With SevenNet-0 (machine-learned potential), we obtain for Zr<sub>3</sub>NbTi<sub>2</sub>Ge<sub>4</sub> (Amm2, #38) a transverse speed of sound in a polycrystal of 2.445 km/s and an elastic Debye temperature of 310.7 K.